Computed values

With r²SCAN, we obtain for Ba5Ta4O15 [P-3m1] ((0001)-plane biaxial strain: +3%, cell clamped out of plane) (remark: without LO-TO splitting) a top optical phonon of 832 cm-1.